DFT results

compound  space group  case  functional  remark  result
Cs2ZnP2Se6  P-1  Al substituting for Zn, 1 in 4  r²SCAN  -  theoretical largest energy gap near the Fermi level 1.034 eV; theoretical highest occupied to lowest unoccupied eigenvalue gap 0.686 eV
K4In4As3P  P1, #1  -  PBEsol  doubtful: it relaxed to a cell whose proportions differ from the given one's by over 8%  formation enthalpy -0.40 eV atom⁻¹
MgYNiCu  F-43m, #216  -  SevenNet-l3i5 (machine-learned potential)  without LO-TO splitting  top zone-centre optical mode 234 1/cm
TaSn2Se6  -  V_Se^0 center (next to 1 Sn and 2 Ta) in a sheet, supercell size: 27 atoms  r²SCAN  -  DOS within ~0.4 eV of E_F 0.283 states/eV per atom
ScMnPt2  P4/mmm, #123  Fe_Mn center, 1 of 8 replaced  PBEsol+DMFT  -  maximum dynamically screened moment of a d shell in the paramagnetic state 3.782 μ_B; largest instantaneous d-shell moment m_inst 3.895 μ_B
GaAlNAs  P2221, #17  V_As^0 center, 32-atom cell, μ_i = μ_i(pure element)  PET-MAD-S 1.6 (machine-learned potential)  -  defect formation energy -0.09 eV
InGa2As3  P1, #1  -  r2SCAN+SOC  -  theoretical largest energy gap near the Fermi level 0.470 eV; theoretical highest occupied to lowest unoccupied eigenvalue gap 0.470 eV
TiPdSi2  P4/mmm, #123  -  PBEsol  -  DOS within ~0.4 eV of E_F 0.517 states/eV per atom; G_VRH 24.20 GPa; polycrystalline Young's modulus (Hill) 69.25 GPa; c11 185.4 GPa; c12 181.3 GPa; c13 131.9 GPa
FeIrPt6  I4/mmm  -  PBEsol+SOC  -  DOS within ~0.2 eV of E_F 0.926 states/eV per atom; largest atomic spin magnetic moment 3.071 μ_B; maximum absolute m_orb over all atomic sites 0.048 μ_B
CsVCl6  F-43m, #216  (110) slab, film 10.6 angstroms in thickness  HSE06  -  theoretical band gap 2.04 eV
Ag3Te  I4/mmm, #139  -  r²SCAN  -  formation enthalpy 0.03 eV atom⁻¹
Sr3ZnIn  Cmcm, #63  (001) slab, film 5.6 angstroms in thickness  r²SCAN  -  mean nearest-neighbor separation 3.262 Å; slab thickness d between the centres of the outermost atoms 3.080 Å; closest atom–atom distance 3.181 Å
Cs4HF3  Pm-3m  neutral Cs vacancy (next to 6 F), 32-atom cell, from the pure elements  r2SCAN+rVV10  -  defect formation energy 3.88 eV
Zn2AlTe4  P-42m, #111  -  PBEsol  -  DOS within ~0.4 eV of E_F 0.520 states/eV per atom
Hf2Ir2Co2InAl  P-4m2, #115  Zn_Co center, 1 of 8 replaced  PBEsol  doubtful  DOS within ~0.4 eV of E_F 0.458 states/eV per atom; spin polarisation in the vicinity of the Fermi level 11.98 %; net spin magnetization integrated over the cell 6.191 μ_B; largest atomic spin magnetic moment 1.058 μ_B
orthorhombic CsO4I  Pnma  (001) surface, 21.6 Å film  SCAN+rVV10  -  electron affinity χ 4.40 eV